Relaxed structures from a DFT study of interstitial Fe in InAl3As4 (P-43m)

They can include metastable forms and reference structures, such as a clean host or a free molecule. Learned potentials proposed many of the starting structures, and made any amorphous part.

A periodic cell (Al36As48FeIn12, charge +1, atomic moments summing to 2.8 μB), relaxed in r2SCAN with forces of up to 0.18 eV/Å left:
97
Lattice="5.7807 11.5614 5.7807 5.7807 5.7807 -11.5614 -5.7807 11.5614 -5.7807" pbc="T T T"
As 1.493 18.862 -15.82
Al 2.898 17.282 -14.433
As 1.483 15.823 -13.06
As 4.296 18.723 -12.944
Al 2.889 8.671 -11.557
In 0.014 11.578 -11.571
Al 2.895 14.451 -11.568
In -0.007 17.349 -11.563
Al 2.894 20.212 -11.502
As 4.269 10.077 -10.071
As 1.519 13.075 -10.055
As 7.27 13.093 -10.064
As -1.504 15.836 -10.065
As 4.293 15.842 -10.073
As 4.295 21.621 -10.059
As 1.489 18.844 -10.037
Al 0.004 8.67 -8.673
Al 5.726 8.671 -8.68
Al -2.879 11.564 -8.682
Al 2.883 11.556 -8.671
Al -0.002 14.45 -8.688
Al 5.781 14.464 -8.662
Al 2.919 17.347 -8.689
Al 5.789 20.237 -8.662
Al 2.897 23.107 -8.669
Al 5.779 25.999 -8.675
As 4.258 7.289 -7.283
As 7.307 10.04 -7.311
As 1.502 10.056 -7.284
As -1.505 13.076 -7.295
As 4.273 13.068 -7.3
As 1.55 15.809 -7.325
As 7.292 15.844 -7.284
As 4.278 18.856 -7.293
As 1.509 21.616 -7.284
As 7.294 21.62 -7.284
As 4.269 24.627 -7.299
In 0.164 17.441 -5.887
In 0.011 5.786 -5.789
Al 2.885 8.674 -5.779
In 0.002 11.571 -5.789
In 5.777 11.595 -5.775
Al 2.908 14.448 -5.772
Al -2.878 14.478 -5.821
Al 8.679 14.461 -5.783
In 5.79 17.355 -5.784
Al 2.92 20.255 -5.78
Al 2.894 26.009 -5.786
As -1.46 15.987 -4.409
As 1.515 7.286 -4.274
As -1.493 10.055 -4.289
As 4.293 10.06 -4.297
As 1.512 13.066 -4.278
As 7.311 13.065 -4.277
As 4.295 15.835 -4.284
As 10.07 15.843 -4.276
As 1.556 18.875 -4.252
As 7.294 18.851 -4.271
As 4.301 21.635 -4.28
Fe -2.524 14.414 -2.957
Al 2.893 5.768 -2.897
Al -0.002 8.657 -2.899
Al 5.779 8.683 -2.887
Al 2.911 11.563 -2.902
Al 0.018 14.445 -2.9
Al 5.797 14.451 -2.895
Al 2.909 17.322 -2.89
Al 8.672 17.338 -2.894
Al 0.012 20.242 -2.895
As 1.488 4.281 -1.518
As -1.515 7.291 -1.519
As 4.274 7.286 -1.518
As 1.548 10.021 -1.539
As 4.281 13.073 -1.523
As 1.498 15.832 -1.512
As 7.294 15.836 -1.509
As 4.276 18.848 -1.514
As -1.497 18.867 -1.512
As 1.531 21.615 -1.511
In -0.002 5.794 -0.011
Al 2.918 8.664 0.008
In 5.792 11.574 -0.009
Al 2.908 14.457 -0.015
In 0.006 17.35 -0.01
Al 2.898 20.22 0.002
In 0.161 11.482 0.075
As 4.295 10.064 1.5
As 1.554 13.095 1.534
As 7.296 13.07 1.504
As 4.283 15.842 1.49
As 1.51 18.845 1.505
Al 2.9 5.846 2.86
Al 2.917 11.554 2.905
Al 5.783 14.453 2.872
Al 2.894 17.332 2.882
As 4.284 13.086 4.275
In 5.769 11.531 5.736

A periodic cell (Al36As48FeIn12, charge +3, atomic moments summing to 4.2 μB), relaxed in r2SCAN:
97
Lattice="5.7807 11.5614 5.7807 5.7807 5.7807 -11.5614 -5.7807 11.5614 -5.7807" pbc="T T T"
As 1.492 15.819 -13.056
Al 2.896 14.428 -11.574
In -0.002 17.344 -11.57
Al 2.902 20.229 -11.45
As 4.266 10.078 -10.091
As 1.514 13.063 -10.064
As -1.498 15.833 -10.076
As 4.257 15.822 -10.056
As 1.498 18.824 -10.04
As 4.308 21.632 -10.044
Al 5.671 8.672 -8.685
Al 2.875 11.548 -8.68
Al 0.006 14.451 -8.704
Al 5.799 14.466 -8.665
Al 2.908 17.34 -8.656
Al 0.021 20.24 -8.659
Al 5.789 20.228 -8.651
Al 2.901 23.109 -8.652
Al 5.79 25.989 -8.68
As 4.258 7.271 -7.286
As 1.504 10.049 -7.296
As 7.275 10.068 -7.274
As -1.487 13.053 -7.322
As 4.267 13.074 -7.325
As 1.516 15.804 -7.294
As 7.292 15.847 -7.285
As 4.276 18.849 -7.287
As 1.511 21.615 -7.276
As 7.288 21.622 -7.288
As 4.279 24.63 -7.296
Al -2.886 14.45 -5.905
In 0.105 17.447 -5.877
Al 2.877 8.669 -5.793
In 0.012 11.56 -5.804
Al 2.918 14.458 -5.774
Al 8.672 14.465 -5.788
In 5.789 17.353 -5.783
Al 2.907 20.238 -5.781
Al 8.652 20.23 -5.786
In 5.782 23.126 -5.791
Al 2.896 26.01 -5.796
In 5.698 11.666 -5.691
As 1.514 7.284 -4.285
As -1.475 10.037 -4.308
As 4.282 10.024 -4.28
As -4.284 13.049 -4.299
As 1.535 13.042 -4.299
As 7.328 13.073 -4.263
As -1.478 15.848 -4.302
As 4.299 15.835 -4.284
As 10.06 15.83 -4.257
As 7.292 18.85 -4.277
As 4.289 21.617 -4.285
As 1.531 18.853 -4.246
Al 2.898 5.77 -2.924
Al 0.004 8.647 -2.9
Al -2.881 11.442 -2.9
Al 2.92 11.56 -2.888
Fe -2.879 14.449 -2.894
Al 0.125 14.447 -2.893
Al 5.791 14.456 -2.888
Al 2.923 17.328 -2.892
Al 8.652 17.336 -2.901
Al 0.006 20.246 -2.902
Al 5.782 20.228 -2.902
Al 2.896 23.117 -2.925
As 1.492 4.294 -1.533
As -1.512 7.283 -1.527
As 4.251 7.294 -1.528
As 1.521 10.042 -1.538
As -1.478 13.042 -1.492
As 4.288 13.068 -1.517
As 1.531 15.849 -1.487
As 7.291 15.835 -1.509
As -1.481 18.868 -1.495
As 4.282 18.85 -1.518
As 1.54 21.611 -1.516
In -0.003 5.795 -0.023
Al 2.909 8.685 0.005
In 5.794 11.573 -0.005
Al 2.923 14.447 -0.004
In 5.786 17.345 -0.014
In 0.018 17.353 0.003
Al 2.897 20.207 -0.006
In 0.11 11.47 0.096
As 1.496 7.301 1.483
As 4.291 10.065 1.496
As 1.53 13.092 1.518
As 7.301 13.071 1.496
As 4.29 15.841 1.491
As 1.522 18.842 1.507
Al 2.899 5.889 2.886
Al 2.902 11.549 2.887
Al 5.791 14.449 2.857
Al 2.897 17.32 2.88
As 4.266 13.102 4.251
In 5.684 11.473 5.67

A periodic cell (Al18As24FeIn6, charge +2, atomic moments summing to 3.6 μB), relaxed in r2SCAN:
49
Lattice="-5.7807 -5.7807 5.7807 -5.7807 5.7807 5.7807 -5.7807 0 -11.5614" pbc="T T T"
As -7.271 1.483 -7.279
Al -8.584 -2.895 -5.804
In -5.747 -0.021 -5.787
Al -8.647 2.882 -5.791
In -11.545 5.634 -5.79
As -10.041 -4.277 -4.318
As -7.265 -1.502 -4.289
As -10.027 1.511 -4.274
Al -2.933 -0.064 -2.962
Al -8.652 -0.016 -2.902
Al -11.541 2.884 -2.896
Al -5.785 2.871 -2.913
Al -11.543 -2.913 -2.844
As -7.281 -4.274 -1.543
As -10.038 -1.514 -1.523
As -4.275 -1.516 -1.521
As -13.032 1.483 -1.528
As -7.283 1.499 -1.528
As -10.047 4.269 -1.526
Al -8.659 -2.908 -0.028
In -11.536 -0.019 -0.014
In -5.791 -0.013 -0.043
Al -8.667 2.873 -0.026
As -10.04 -4.272 1.489
As -13.051 -1.513 1.473
As -7.29 -1.506 1.47
As -10.048 1.496 1.476
As -4.292 1.478 1.486
As -7.274 4.269 1.467
Al -5.77 -2.89 2.786
Al -5.787 2.886 2.848
Al -14.404 -0.05 2.899
Al -8.676 -0.013 2.852
Al -2.853 0.037 2.853
Al -11.545 2.876 2.855
As -10.062 -1.509 4.234
As -7.303 1.513 4.224
As -4.241 4.235 4.225
As -7.271 -4.289 4.26
As -4.269 -1.53 4.261
In -11.575 -0.017 5.73
In -5.766 0.129 5.74
Al -8.676 2.883 5.744
Al -8.753 -2.89 5.761
Fe -5.858 -2.9 5.768
As -10.055 1.483 7.23
As -7.276 -1.501 7.266
As -7.308 4.238 7.293
Al -8.704 0.052 8.686

A periodic cell (Al36As48FeIn12, atomic moments summing to 2.1 μB), relaxed in r2SCAN:
97
Lattice="5.7807 11.5614 5.7807 5.7807 5.7807 -11.5614 -5.7807 11.5614 -5.7807" pbc="T T T"
As 1.51 18.85 -15.83
Al -0.001 14.45 -14.447
Al 2.888 17.333 -14.45
Al 2.89 23.115 -14.449
As 4.266 13.074 -13.073
As 1.5 15.837 -13.062
As 4.264 18.854 -13.075
As 4.264 24.636 -13.071
In 5.776 5.793 -11.558
In 5.776 11.565 -11.564
Al -2.888 14.449 -11.556
Al 2.886 14.45 -11.558
In -0.001 17.352 -11.563
Al 2.888 20.232 -11.557
In 5.777 23.132 -11.558
As 4.274 10.05 -10.063
As 1.504 13.064 -10.053
As -1.503 15.842 -10.06
As 4.276 15.839 -10.061
As 7.287 18.853 -10.052
As 4.28 21.611 -10.053
As 1.515 18.845 -10.044
As 7.288 24.632 -10.049
Al 0.015 8.691 -8.654
Al 5.78 8.671 -8.671
Al 2.892 11.555 -8.676
Al -0.005 14.448 -8.674
Al 5.773 14.444 -8.68
Al 2.893 17.33 -8.658
Al 5.786 20.232 -8.659
Al 2.896 23.117 -8.671
As 4.262 7.29 -7.298
As 1.51 10.066 -7.275
As 7.281 10.056 -7.281
As -1.519 13.076 -7.292
As 4.266 13.071 -7.295
As 1.498 15.83 -7.287
As 7.304 15.817 -7.303
As 4.263 18.86 -7.283
As 1.488 21.631 -7.292
As 7.288 21.622 -7.286
As 4.27 24.63 -7.288
Al -2.906 8.684 -5.778
Al 2.89 8.668 -5.777
In -0.008 11.572 -5.78
In 5.779 11.57 -5.781
Al 8.676 14.444 -5.767
Al -2.891 14.455 -5.776
Al 2.888 14.456 -5.783
In 0.014 17.348 -5.781
In 5.828 17.301 -5.824
Al 8.664 20.23 -5.785
Al 2.864 20.26 -5.794
In 5.779 23.114 -5.781
As 1.503 7.284 -4.274
As -1.504 10.057 -4.278
As 4.277 10.056 -4.279
As 1.512 13.071 -4.271
As 7.289 13.067 -4.264
As -1.501 15.843 -4.279
As 4.273 15.836 -4.274
As 10.061 15.838 -4.277
As 1.501 18.865 -4.256
Fe 4.241 18.881 -4.271
As 7.29 18.855 -4.266
As 4.263 21.627 -4.265
Al 0 2.893 -2.893
Al 2.887 5.774 -2.889
Al 0 8.671 -2.891
Al 5.778 8.667 -2.892
Al 2.889 11.554 -2.889
Al -0.002 14.451 -2.892
Al 5.786 14.458 -2.887
Al 2.873 17.324 -2.873
Al 8.665 17.329 -2.891
Al 0.001 20.242 -2.875
Al 2.88 23.117 -2.877
As 1.5 4.275 -1.501
As 4.269 7.288 -1.508
As 1.501 10.056 -1.5
As 4.267 13.076 -1.515
As 1.494 15.832 -1.494
As 7.289 15.833 -1.498
As 4.252 18.873 -1.507
As 1.493 21.628 -1.494
Al 2.89 8.67 0.002
In -0.003 11.571 -0.002
In 5.775 11.575 0.006
Al 2.892 14.453 0.004
In 5.777 17.348 -0.018
As 1.509 7.284 1.509
As 4.278 10.055 1.506
As 7.291 13.07 1.514
As 4.28 15.844 1.499
Al 2.896 11.565 2.882
Al 2.891 17.339 2.888
As 4.269 13.075 4.266

A periodic cell (Al36As48FeIn12, atomic moments summing to 2.1 μB), relaxed in r2SCAN with forces of up to 0.16 eV/Å left:
97
Lattice="5.7807 11.5614 5.7807 5.7807 5.7807 -11.5614 -5.7807 11.5614 -5.7807" pbc="T T T"
As 1.488 18.865 -15.848
Al 2.853 17.36 -14.483
Al 2.889 23.112 -14.451
As 4.249 13.07 -13.087
As 1.49 15.825 -13.079
Fe 4.202 15.85 -13.104
As 4.256 18.848 -13.083
As 4.261 24.636 -13.078
Al 2.885 8.672 -11.559
In -0.008 11.574 -11.567
In 5.777 11.586 -11.561
In 0.013 17.349 -11.562
Al 2.887 20.222 -11.556
In 5.768 23.124 -11.571
Al 2.861 14.434 -11.546
As 4.276 10.062 -10.063
As -1.504 15.842 -10.064
As 4.267 15.836 -10.065
As 4.271 21.617 -10.062
As 7.276 24.618 -10.062
As 1.496 13.062 -10.039
As 1.502 18.855 -10.047
As 7.305 18.87 -10.033
Al -0.003 8.672 -8.671
Al 5.771 8.676 -8.667
Al 2.886 11.552 -8.668
Al -0.009 14.454 -8.669
Al 5.782 14.455 -8.682
Al 2.885 17.34 -8.679
Al 8.675 17.328 -8.665
Al 5.769 20.24 -8.663
Al 2.883 23.113 -8.671
Al 8.655 23.118 -8.683
Al 5.779 25.998 -8.681
As 4.266 7.286 -7.29
As 1.493 10.06 -7.279
As 7.284 10.051 -7.281
As -1.516 13.067 -7.289
As 4.267 13.078 -7.302
As 1.5 15.84 -7.289
As 7.277 15.836 -7.284
As 4.259 18.852 -7.294
As 10.046 18.853 -7.293
As 1.497 21.614 -7.283
As 7.279 21.62 -7.283
As 4.257 24.635 -7.298
Al 2.886 2.891 -5.779
In -0.008 5.794 -5.784
Al 2.887 8.673 -5.782
In -0.006 11.568 -5.762
In 5.777 11.57 -5.786
Al -2.892 14.456 -5.785
Al 2.888 14.454 -5.785
Al 8.664 14.451 -5.78
In -0.006 17.349 -5.782
In 11.553 17.338 -5.785
In 5.775 17.351 -5.782
Al 2.885 20.232 -5.777
As 1.515 7.283 -4.276
As -1.523 10.045 -4.283
As 4.272 10.061 -4.28
As 1.512 13.072 -4.274
As 7.287 13.067 -4.272
As -1.503 15.832 -4.276
As 4.276 15.835 -4.282
As 10.054 15.831 -4.277
As 1.505 18.846 -4.271
As 7.287 18.849 -4.27
As 4.276 21.62 -4.281
Al -0.002 2.892 -2.891
Al 2.888 5.772 -2.888
Al 0.008 8.66 -2.906
Al 5.772 8.673 -2.889
Al 2.883 11.559 -2.893
Al 0.001 14.441 -2.891
Al 5.781 14.453 -2.892
Al 2.888 17.332 -2.894
Al 8.668 17.334 -2.891
Al -0.002 20.231 -2.892
Al 2.886 23.114 -2.89
As 1.494 4.281 -1.5
As 4.258 7.296 -1.51
As 1.502 10.056 -1.507
As 4.266 13.072 -1.518
As 1.498 15.835 -1.507
As 7.279 15.84 -1.501
As 4.26 18.854 -1.518
As 1.501 21.612 -1.503
Al 2.881 8.674 0.006
In 0.039 11.61 0.037
In 5.777 11.57 -0.004
Al 2.896 14.46 -0.007
Al 2.876 20.218 0.003
As 1.512 7.287 1.514
As 4.278 10.056 1.499
As 7.287 13.068 1.511
As 4.276 15.84 1.501

A periodic cell (Al18As24FeIn6, atomic moments summing to 2.1 μB), relaxed in r2SCAN:
49
Lattice="-5.7807 -5.7807 5.7807 -5.7807 5.7807 5.7807 -5.7807 0 -11.5614" pbc="T T T"
Al -8.63 0.026 -8.652
As -10.003 -1.543 -7.318
As -7.251 1.506 -7.253
Al -8.623 -2.902 -5.788
In -11.527 -0.105 -5.793
In -5.74 -0.016 -5.778
Al -8.658 2.903 -5.735
Fe -11.169 3.183 -5.393
As -10.002 -4.265 -4.259
As -13.051 -1.539 -4.261
As -7.236 -1.531 -4.282
As -10.005 1.373 -4.256
Al -11.529 -2.903 -2.872
Al -14.395 0.028 -2.893
Al -2.844 -0.023 -2.886
Al -11.487 2.897 -2.894
Al -8.586 -0.05 -2.849
As -7.241 -4.301 -1.502
As -10.008 -1.534 -1.49
As -4.246 -1.536 -1.534
As -13.003 1.503 -1.502
As -7.235 1.493 -1.493
As -10.009 4.268 -1.496
Al -8.627 -2.926 0.008
In -17.257 0.009 0.029
In -11.521 -0.027 -0.006
In -5.741 -0.049 -0.013
Al -8.643 2.87 -0.002
As -10.013 -4.303 1.515
As -13.016 -1.519 1.517
As -7.248 -1.53 1.506
As -10.016 1.475 1.496
As -4.247 1.463 1.479
As -7.264 4.25 1.496
Al -5.746 2.861 2.84
Al -11.512 -2.91 2.89
Al -5.743 -2.927 2.878
Al -14.411 -0.02 2.89
Al -8.63 -0.02 2.888
Al -11.527 2.852 2.876
As -7.23 -4.313 4.288
As -10.004 -1.535 4.275
As -7.224 1.494 4.295
Al -8.632 -2.927 5.78
In -11.53 -0.049 5.769
Al -8.682 2.86 5.768
As -10.04 1.463 7.267
As -7.341 4.225 7.302
As -9.994 -1.556 9.959

A periodic cell (Al36As48FeIn12, charge +1, atomic moments summing to 2.8 μB), relaxed in r2SCAN:
97
Lattice="5.7807 11.5614 5.7807 5.7807 5.7807 -11.5614 -5.7807 11.5614 -5.7807" pbc="T T T"
Al 2.893 23.117 -14.444
As 1.484 15.846 -13.086
In 5.787 5.805 -11.553
In 5.769 11.57 -11.57
Al 2.884 14.452 -11.629
In -0.01 17.347 -11.57
Al 2.901 20.241 -11.556
In 0.02 11.594 -11.541
As 4.314 15.873 -10.199
As 4.281 10.037 -10.079
As -1.526 15.847 -10.078
As 1.49 18.866 -10.069
As 4.283 21.627 -10.055
As 1.559 13.122 -10.002
Al 5.776 8.668 -8.669
Al 2.882 11.486 -8.677
Al 5.843 14.445 -8.678
Al -0.069 14.452 -8.677
Al 2.875 17.4 -8.687
Al 5.782 20.255 -8.658
Al 5.775 26.013 -8.684
Al 2.914 23.119 -8.647
Fe 3.351 14.903 -8.218
As 4.264 7.292 -7.296
As 1.481 10.036 -7.279
As 7.288 10.052 -7.285
As 4.3 12.925 -7.256
As -1.537 13.061 -7.291
As 7.292 15.844 -7.279
As 4.271 18.862 -7.29
As 1.506 21.627 -7.278
As 7.285 21.637 -7.268
As 4.285 24.642 -7.276
As 1.366 15.869 -7.247
In 0.008 5.805 -5.776
Al 2.892 8.669 -5.783
In -0.011 11.569 -5.792
Al -2.899 14.46 -5.786
Al 8.69 14.461 -5.781
In 5.777 17.35 -5.783
Al 8.666 20.22 -5.789
Al 2.902 20.256 -5.778
In 5.887 11.528 -5.676
Al 2.88 14.443 -5.719
In -0.046 17.461 -5.684
As 1.517 7.302 -4.262
As -1.506 10.06 -4.286
As 4.276 10.055 -4.274
As -4.262 13.083 -4.263
As 1.493 13.054 -4.26
As -1.506 15.84 -4.279
As 4.281 15.843 -4.271
As 10.062 15.849 -4.282
As 7.285 18.847 -4.276
As 4.293 21.637 -4.276
As 7.329 13.106 -4.231
As 1.543 18.886 -4.236
Al 2.881 5.773 -2.888
Al -0.006 8.678 -2.899
Al 5.783 8.681 -2.878
Al -2.89 11.552 -2.899
Al 2.897 11.556 -2.887
Al 0 14.463 -2.89
Al 5.778 14.463 -2.87
Al 2.893 17.331 -2.871
Al 8.667 17.337 -2.894
Al 5.771 20.22 -2.894
Al 0.001 20.251 -2.872
Al 2.875 23.111 -2.893
As 1.494 4.28 -1.505
As -1.512 7.279 -1.536
As 4.259 7.302 -1.518
As 1.502 10.058 -1.506
As -1.52 13.082 -1.52
As 4.264 13.073 -1.511
As 1.499 15.836 -1.498
As 7.281 15.849 -1.499
As -1.511 18.854 -1.515
As 4.265 18.852 -1.506
As 1.498 21.629 -1.49
Al 2.889 8.682 0.002
In 5.778 11.576 0
In 0.098 11.682 -0.047
Al 2.908 14.47 0.002
Al 8.657 14.451 -0.004
In -0.001 17.355 -0.002
Al 2.884 20.232 0.002
As 1.519 7.274 1.495
As 4.283 10.056 1.499
As 1.545 13.106 1.545
As 7.286 13.068 1.507
As 4.291 15.848 1.498
As 1.506 18.848 1.507
Al 2.911 11.552 2.895
Al 5.781 14.453 2.886
Al 2.888 17.33 2.876
As 4.275 13.073 4.268

A periodic cell (Al18As24FeIn6, charge +1, atomic moments summing to 2.8 μB), relaxed in r2SCAN with forces of up to 0.12 eV/Å left:
49
Lattice="-5.7807 -5.7807 5.7807 -5.7807 5.7807 5.7807 -5.7807 0 -11.5614" pbc="T T T"
As -7.296 -1.512 -10.034
As -10.043 -1.518 -7.264
As -7.324 1.524 -7.28
As -10.03 4.249 -7.306
In -5.686 0.081 -5.908
Al -8.664 -2.906 -5.776
Al -8.687 2.889 -5.75
As -10.179 -4.401 -4.292
As -7.17 -1.354 -4.286
As -10.074 1.503 -4.268
Fe -8.604 -2.919 -3.229
Al -11.613 -2.893 -2.891
Al -2.912 0.004 -2.877
Al -8.655 0.068 -2.869
Al -11.564 2.889 -2.887
Al -5.796 2.884 -2.861
As -7.303 -4.266 -1.457
As -10.043 -1.519 -1.499
As -4.265 -1.514 -1.484
As -13.065 1.501 -1.503
As -7.285 1.519 -1.454
As -10.021 4.236 -1.507
In -11.576 0.019 0.029
In -5.769 -0.006 0.007
Al -8.665 2.889 0.046
Al -8.664 -2.878 0.079
As -10.078 -4.27 1.528
As -13.054 -1.52 1.509
As -7.27 -1.48 1.533
As -10.048 1.494 1.531
As -4.276 1.495 1.515
As -7.296 4.288 1.533
Al -5.779 -2.884 2.907
Al -14.452 -0.041 2.884
Al -8.66 0.007 2.921
Al -2.899 -0.005 2.899
Al -11.534 2.9 2.9
Al -5.781 2.878 2.888
As -7.316 -4.254 4.267
As -10.049 -1.515 4.273
As -7.282 1.516 4.291
In -5.872 5.682 5.66
Al -8.683 -2.893 5.804
In -11.525 -0.045 5.811
In -5.778 -0.002 5.769
Al -8.669 2.881 5.798
As -7.288 -1.491 7.278
As -10.066 1.514 7.298
Al -8.671 0.006 8.669

A periodic cell (Al18As24FeIn6, charge +3, net moment 5 μB), relaxed in HSE06:
49
Lattice="-5.7807 -5.7807 5.7807 -5.7807 5.7807 5.7807 -5.7807 0 -11.5614" pbc="T T T"
As -7.301 -1.507 -10.03
As -7.342 1.488 -7.275
Al -8.679 -2.89 -5.894
In -5.685 0.096 -5.88
Al -8.703 2.89 -5.779
As -10.082 -4.296 -4.292
As -7.261 -1.486 -4.299
As -10.083 1.503 -4.298
Al -11.691 -2.891 -2.895
Fe -8.67 -2.881 -2.892
Al -2.874 -0.002 -2.871
Al -8.674 0.111 -2.889
Al -11.563 2.889 -2.917
Al -5.786 2.889 -2.865
As -13.062 1.493 -1.551
As -7.267 -4.296 -1.484
As -15.817 -1.511 -1.523
As -10.085 -1.49 -1.481
As -4.254 -1.493 -1.484
As -7.265 1.504 -1.481
As -10.066 4.229 -1.496
In -5.763 -0.003 0.01
Al -8.643 2.891 0.002
Al -8.668 -2.889 0.117
In -11.655 0.097 0.094
As -13.06 -1.549 1.495
As -7.265 -1.488 1.517
As -10.004 1.49 1.497
As -4.285 1.513 1.505
As -7.305 4.275 1.518
As -10.068 -4.29 1.551
Al -5.784 -2.893 2.889
Al -14.453 -0.106 2.89
Al -8.643 -0.001 2.911
Al -2.923 0 2.869
Al -11.439 2.89 2.895
Al -5.784 2.882 2.888
As -10.041 -1.513 4.247
As -7.297 -4.242 4.273
As -4.298 -1.492 4.261
As -7.282 1.514 4.275
In -5.893 5.672 5.667
Al -8.692 -2.897 5.789
In -5.798 -0.002 5.763
Al -8.653 2.885 5.776
In -11.445 -0.108 5.886
As -7.308 -1.489 7.261
As -10.049 1.539 7.289
Al -8.69 -0.002 8.649

A periodic cell (Al18As24FeIn6, charge +2, net moment 4 μB), relaxed in HSE06 with forces of up to 0.12 eV/Å left:
49
Lattice="-5.7807 -5.7807 5.7807 -5.7807 5.7807 5.7807 -5.7807 0 -11.5614" pbc="T T T"
As -7.275 -1.492 -10.025
Al -8.663 0.022 -8.669
As -10.044 -1.475 -7.284
As -7.293 1.517 -7.264
Al -8.645 -2.856 -5.841
In -11.545 0.018 -5.781
In -5.663 0.1 -5.846
Al -8.663 2.91 -5.765
As -10.076 -4.302 -4.303
As -13.056 -1.471 -4.281
As -7.208 -1.44 -4.308
As -10.049 1.528 -4.279
Al -11.626 -2.863 -2.88
Fe -8.663 -2.874 -2.878
Al -14.433 0.02 -2.887
Al -2.853 0.018 -2.867
Al -8.643 0.104 -2.885
Al -11.537 2.909 -2.894
As -15.792 -1.498 -1.51
As -4.231 -1.476 -1.479
As -13.038 1.522 -1.518
As -7.243 1.524 -1.475
As -10.029 4.258 -1.487
As -7.206 -4.303 -1.441
As -10.078 -1.441 -1.449
In -5.737 0.015 0.019
Al -8.621 2.907 0.018
Al -8.625 -2.871 0.087
In -11.609 0.109 0.105
As -10.025 -4.255 1.547
As -13.033 -1.519 1.517
As -7.242 -1.47 1.53
As -9.993 1.528 1.528
As -4.254 1.525 1.519
As -7.268 4.291 1.531
Al -11.533 -2.876 2.923
Al -5.756 -2.873 2.903
Al -14.42 -0.059 2.911
Al -8.625 0.02 2.919
Al -11.469 2.917 2.914
Al -5.755 2.896 2.901
As -7.266 -4.236 4.285
As -10.007 -1.503 4.27
As -7.255 1.53 4.289
In -5.846 5.7 5.697
Al -8.652 -2.883 5.803
Al -8.636 2.902 5.788
In -11.43 -0.073 5.88
As -10.018 1.547 7.309

A periodic cell (Al18As24FeIn6, charge +1, net moment 3 μB), relaxed in HSE06 with forces of up to 0.15 eV/Å left:
49
Lattice="-5.7807 -5.7807 5.7807 -5.7807 5.7807 5.7807 -5.7807 0 -11.5614" pbc="T T T"
As -7.321 1.504 -7.279
In -5.654 0.089 -5.883
Al -8.69 -2.873 -5.808
Al -8.697 2.883 -5.769
As -7.264 -1.354 -4.395
As -10.11 -4.278 -4.271
As -10.105 1.519 -4.279
Fe -8.336 -2.92 -2.954
Al -11.638 -2.883 -2.896
Al -2.895 -0.005 -2.879
Al -8.693 0.063 -2.908
Al -11.606 2.889 -2.898
Al -5.814 2.887 -2.876
As -10.077 -1.51 -1.514
As -4.293 -1.514 -1.511
As -13.085 1.502 -1.498
As -7.297 1.501 -1.488
As -10.053 4.232 -1.533
Al -8.675 -2.894 0.044
In -11.59 0.022 0.024
In -5.778 -0.004 -0.003
Al -8.669 2.891 0.008
As -10.057 -4.257 1.544
As -13.074 -1.52 1.494
As -7.289 -1.493 1.502
As -1.533 -1.495 1.514
As -10.057 1.505 1.505
As -4.293 1.508 1.506
As -7.297 4.272 1.518
Al -5.807 -2.885 2.892
Al -14.45 -0.042 2.895
Al -8.671 0.006 2.891
Al -2.921 0.003 2.891
Al -11.56 2.879 2.888
Al -5.799 2.877 2.897
As -10.033 -1.54 4.246
As -7.294 -4.275 4.28
As -4.303 -1.504 4.267
As -7.301 1.504 4.282
As -4.273 4.259 4.265
As -13.041 1.376 4.404
In -5.815 5.728 5.739
Al -8.677 -2.905 5.789
In -5.798 -0.005 5.774
Al -8.679 2.894 5.775
In -11.43 -0.1 5.87
As -7.316 -1.487 7.277
As -10.047 1.535 7.311
Al -8.685 0.006 8.679

A periodic cell (Al18As24FeIn6, net moment 2 μB), relaxed in HSE06 with forces of up to 0.11 eV/Å left:
49
Lattice="-5.7807 -5.7807 5.7807 -5.7807 5.7807 5.7807 -5.7807 0 -11.5614" pbc="T T T"
As -10 -1.559 -7.254
As -7.307 1.488 -7.284
In -5.671 0.018 -5.899
In -11.529 -0.032 -5.804
Al -8.672 2.861 -5.773
Al -8.594 -2.969 -5.744
As -10.231 -4.305 -4.317
As -7.245 -1.347 -4.314
As -10.082 1.511 -4.282
Fe -8.329 -3.253 -3.258
Al -11.633 -2.888 -2.901
Al -2.907 -0.017 -2.882
Al -8.663 0.066 -2.895
Al -11.554 2.907 -2.903
Al -5.789 2.863 -2.889
As -4.305 -1.564 -1.557
As -9.965 4.286 -1.595
As -10.015 -1.548 -1.548
As -13.033 1.484 -1.541
As -7.277 1.511 -1.476
As -7.256 -4.301 -1.339
In -11.543 -0.009 -0.01
In -5.758 -0.038 -0.031
Al -8.662 2.907 -0.007
Al -8.663 -2.882 0.074
As -10.065 -4.291 1.518
As -13.034 -1.548 1.472
As -7.258 -1.488 1.528
As -10.02 1.49 1.484
As -4.278 1.48 1.491
As -7.287 4.267 1.522
Al -14.357 0.053 2.791
Al -11.607 2.814 2.818
Al -5.764 -2.886 2.908
Al -8.642 0.014 2.892
Al -2.905 -0.019 2.892
Al -5.78 2.859 2.878
As -10.016 -1.543 4.238
As -4.235 4.234 4.233
As -7.287 -4.286 4.259
As -7.272 1.499 4.294
In -5.819 5.672 5.684
Al -8.661 -2.917 5.781
In -11.475 -0.101 5.811
Al -8.687 2.888 5.765
As -7.302 -1.485 7.259
As -10.062 1.511 7.284
As -7.306 4.262 7.281
Al -8.667 0.014 8.649
